First-principles data

Formula, Case, Method, Remark, Result
[Hf(C5H7O2)2(OH)2(H2O)]⁰(aq), "pentagonal bipyramidal, singlet, ligand bound by 4 carbonyl O; ligand, in any protonation state: acetylacetonate", ωB97M-V/SMD//B3LYP-D4 with no outer waters, -, lowest Wiberg bond order from Hf to the ligand's carbonyl O 0.41; highest Wiberg bond order from Hf to the ligand's carbonyl O 0.47; lowest Wiberg bond order from Hf to hydroxide 0.74; highest Wiberg bond order from Hf to hydroxide 0.81; Wiberg bond order from Hf to water 0.31
amorphous LaAlO3, "one N2 molecule, at one cell's bottleneck, centred 1.47 Å from the nearest atom of the undisturbed glass, closest contact N to O 2.46 Å, at the transition state", r2SCAN+rVV10, "a learned potential made the glass; bonds of the glass change; the gas only turns or shifts at the saddle; one of the path's saddles is unconfirmed, so the barrier may be too low; a lower path may be missing", Bader charge of the molecule -0.21 e; bond length in the molecule 1.123 Å; largest displacement of an atom of the glass 1.60 Å; strain energy of the glass 2.66 eV; strain energy that stays once the gas is removed 0.21 eV
clean AlSb (110), "neutral Ge atom on Al's site, lateral cell area of 1.61 nm²", r2SCAN+rVV10, -, Bader charge of the Ge atom (in the top atomic layer) 0.01 e; Bader charge of the Ge atom (in the second atomic layer) 0.07 e; Bader charge of the Ge atom (in the third atomic layer) 0.05 e; Bader charge of the Ge atom (in the fourth atomic layer) 0.09 e; Bader charge of the Ge atom (in the sixth atomic layer) 0.10 e
Ir(hfac)(CO)2 adsorbed on Ir(211) precovered with 5.5 H per nm², "1.82 nm² cell, hfac: hexafluoroacetylacetonate", optB88-vdW//rev-vdW-DF2, the same calculation in rev-vdW-DF2 missed its lab check on clean surfaces, adsorption energy (negative if bound) -2.79 eV
H-terminated Si(111) (one H per surface Si atom), "etch step (*Si)2SiBr2 + HBr(g) → (*Si)SiBr3 + *SiH (HBr breaking the Si-Si back bond; once the site has reacted with 1 HBr), 1.15 nm² slab model", RPBE//r2SCAN+rVV10, not checked against measurements, "adsorption energy before reaction (negative if bound) 0.04 eV; reaction energy (from the separated reactants to the product, at the best site found) 0.03 eV"
elementary step SiHCl3* → SiCl3* + H* on the Si termination of Mo3Si(110) at 14.8 nm⁻² F precoverage, lateral cell area: 1.35 nm², rev-vdW-DF2, "this method missed its lab check on clean surfaces' barriers; the layer has a lower arrangement that the search missed; the surface itself rearranges; counts from the reactant's rearranged layer; the top may be too high, as its layer is in a higher form than the reactant's; may include a further rebuilding of the surface; the barrier may be too low, as DFT didn't follow the whole path; it binds differently on the clean surface; the clean surface's value is doubtful", "energy of the transition state less that on the clean surface, both relative to the gas 1.61 eV"
Co(CH2CHCH2)(CO)2 adsorbed on the Co/Si-terminated CoSi2(110) surface, -, rev-vdW-DF2, -, shortest bond from adsorbate Co to surface Si 2.24 Å; shortest bond from adsorbate Co to surface Co 2.50 Å; shortest bond from adsorbate C to surface Si 1.95 Å; shortest bond from adsorbate C to surface Co 2.00 Å; longest Co-C bond length within the adsorbate 2.23 Å; longest C-C bond length within the adsorbate 1.51 Å
AlN(10-10) with one NH2 on each top Al and one H on each top N, "recoil ejection of NH2 from the surface, outward momentum normal to the surface imparted to the entire NH2 moiety, attached via 1 N–Al bond with its N lying 0.77 Å beneath the topmost atom, 0.93 nm² simulation cell, 0 K", PBEsol on r2SCAN geometries, not checked against measurements, frozen-atom removal energy (to take neutral NH2 far away with every atom frozen) 4.96 eV
amorphous 4:2:3 indium-gallium-zinc oxide, "Zn atom (bonded to 4 O; 3.61 Å from the defect) at an O vacancy (charge +2; the missing O was bonded to 2 In, 1 Ga and 1 Zn; nearest metals In at 2.1 Å, Zn at 2.3 Å, Ga at 2.5 Å, In at 2.7 Å and In at 3.4 Å)", HSE06 on r2SCAN geometries, such values missed their lab check; a learned potential made the glass, quadrupole coupling C_Q of ⁶⁷Zn 28.9 MHz
gaseous InH2Ph, name: dihydrido(phenyl)indium, G0W0@ωB97X-D3(BJ)//ωB97X-D3(BJ), not checked against measurements, "binding energy of occupied level 14 (counted from the highest, with levels of like energy grouped) 23.7 eV; binding energy of occupied level 15 (counted from the highest, with levels of like energy grouped) 23.8 eV; binding energy of occupied level 16 (counted from the highest, with levels of like energy grouped) 24.3 eV; binding energy of occupied level 17 (counted from the highest, with levels of like energy grouped) 24.4 eV; binding energy of occupied level 18 (counted from the highest, with levels of like energy grouped) 24.4 eV; binding energy of occupied level 19 (counted from the highest, with levels of like energy grouped) 26.2 eV"
(101) face of alpha-cristobalite (SiO2) bearing 4.9 OCH3 groups per square nanometer, "surface C atom (bonded to 3 H, and to N of the adsorbate; 2.1 Å above the adsorbate-free surface's top heavy atom) beside reacted SiMe3(NMe2) (split into C3H9Si (on O) and C3H9N (with CH3 from the slab, with no bond to the surface)), coverage = 0.61/nm2", PBEsol ΔSCF on r2SCAN+rVV10 geometries, "its lab check passed, but had no case like this; other products may be lower", "core-level C 1s binding energy (from the vacuum level of the adsorbate-free surface, calibrated to one measured line) 290.31 eV"
the gas-phase protolysis Ti(CH3)Cl3 + HCOOH → Ti(HCOO)(CH3)Cl2 + HCl, -, collision-limit rate theory on ωB97M-V//ωB97X-D3(BJ), "this method missed its lab check on rates; no saddle was found, and the real rate may be far lower; a second search found a slower path, over a saddle", "log10 of an upper bound on the rate constant in cm³ molecule⁻¹ s⁻¹ (100 °C, high-pressure limit) -12.2; log10 of an upper bound on the rate constant in cm³ molecule⁻¹ s⁻¹ (200 °C, high-pressure limit) -11.7; log10 of an upper bound on the rate constant in cm³ molecule⁻¹ s⁻¹ (300 °C, high-pressure limit) -11.4; log10 of an upper bound on the rate constant in cm³ molecule⁻¹ s⁻¹ (400 °C, high-pressure limit) -11.2"